DFT results

Formula & Space group & Theory & Result \\
\hline
orthorhombic Al$_2$Sn$_2$O$_5$ & Ccc2, orthorhombic & r2SCAN+rVV10 & density 4.22 g/cm³; energy above competing phases 130 meV/atom; cohesive energy 5.58 eV/atom \\
Pt3P4 & P21/c & r2SCAN+rVV10 & density 10.88 g/cm³; energy above competing phases 69 meV/atom; cohesive energy 5.29 eV/atom; states at Fermi level 0.15 per eV per atom \\